DFT results

| Compound | System | Theory | Remark | Initial-state Zn 2p binding energy minus the mean value inside amorphous InGaZnO₄ [eV] |
|---|---|---|---|---|
| amorphous SiO2 on amorphous InGaZnO4 | model's only Zn atom bonded to three O in the amorphous InGaZnO4 in a stack | PBEsol on HSE06 geometries | atoms' shifts narrowly missed their lab check; one small model of the interface | 0.34 |